{"compound": "K3CuO", "space_group": "Pm-3m", "method": "HSE06", "computed Eg^dir [eV]": 1.56}
{"compound": "K3ThSbO6", "space_group": "R-3c", "method": "r2SCAN", "computed Eg^dir [eV]": 2.82}
{"compound": "KLuSnO4", "space_group": "Pnma", "method": "HSE06", "computed Eg^dir [eV]": 3.67}
{"compound": "CeCu2O3", "space_group": "P6_3cm", "method": "HSE06", "computed Eg^dir [eV]": 2.26}
{"compound": "Ba4Al2Hf2O11", "space_group": "R-3m", "method": "r2SCAN", "computed Eg^dir [eV]": 4.17}
{"compound": "AgBiO2", "space_group": "P2_1/m", "method": "HSE06", "computed Eg^dir [eV]": 2.86}
{"compound": "CuAlP2S6", "space_group": "P-3", "method": "HSE06+D3", "computed Eg^dir [eV]": 3.34, "ρ_calc [g/cc]": 3.04, "decomposition energy (negative if stable) [meV atom⁻¹]": 5}
{"compound": "Ba5Cl2F8", "space_group": "R3m", "method": "r2SCAN", "computed Eg^dir [eV]": 5.56}
{"compound": "TlCaCl3", "space_group": "Cmcm", "method": "r2SCAN+rVV10", "computed Eg^dir [eV]": 4.63}
{"compound": "InI", "space_group": "Fm-3m", "method": "HSE06", "computed Eg^dir [eV]": 1.73, "computed band gap in the presence of spin-orbit coupling [eV]": 1.66}
{"compound": "MoB2P4", "space_group": "P63/mmc", "method": "r2SCAN", "computed Eg^dir [eV]": 0.87}
{"compound": "Sr3(BO3)As", "space_group": "P6_3/mmc", "method": "HSE06", "computed Eg^dir [eV]": 2.96}
{"compound": "ScInO3", "space_group": "R3c", "method": "HSE06", "computed Eg^dir [eV]": 4.44}
{"compound": "Be3Te2Se", "space_group": "Cmc2_1", "method": "HSE06", "computed Eg^dir [eV]": 3.24, "ρ_calc [g/cc]": 4.89, "decomposition energy (negative if stable) [meV atom⁻¹]": 26}
{"compound": "NaBaH3", "space_group": "Pnma", "method": "HSE06", "computed Eg^dir [eV]": 3.54}
{"compound": "Cd2GeS4", "space_group": "I-4", "method": "r2SCAN", "computed Eg^dir [eV]": 2.21}
{"compound": "TlBiOF2", "space_group": "P4/nmm", "method": "HSE06", "computed Eg^dir [eV]": 4.35}
{"compound": "GaRhCl6", "space_group": "C2/c", "method": "HSE06", "computed Eg^dir [eV]": 3.53}
{"compound": "β-Li5AlO4", "method": "HSE06", "computed Eg^dir [eV]": 6.78}
{"compound": "SrAcI5", "space_group": "P2/m", "method": "HSE06", "computed Eg^dir [eV]": 3.20}
{"compound": "Tl2TiF6", "space_group": "P-3m1", "method": "r2SCAN", "computed Eg^dir [eV]": 4.23}
{"compound": "Pb2OS", "space_group": "P4/nmm", "method": "HSE06+D3", "computed Eg^dir [eV]": 2.01, "ρ_calc [g/cc]": 8.28, "decomposition energy (negative if stable) [meV atom⁻¹]": 62}
{"compound": "Ba4GeAs4", "space_group": "P-43n", "method": "HSE06", "computed Eg^dir [eV]": 1.47}
{"compound": "Sr2YSbO6", "space_group": "P21/c", "method": "HSE06", "computed Eg^dir [eV]": 5.85}